Computed values

compound	symmetry	system	functional	energy measured from that of the P-3m1 ordering with an unlike-pair fraction of 0% [meV atom⁻¹]
ordered GaTe₀.₅S₀.₅	P-6m2	P3m1-ordered, unlike-pair fraction 0%	HSE06+D3	-0.421